First-principles data

Formula & Space group & Method & Unit-cell edge length a [Å] & Unit-cell edge length b [Å] & Cell parameter along the c axis [Å] & Density [g cm⁻³] & Nearest-neighbor distance averaged over all atoms [Å] & min. NN distance for Sn [Å] \\
\hline
InSn & C222 & PBEsol & 3.133 & 8.082 & 16.84 & 7.274 & 3.013 & 2.996 \\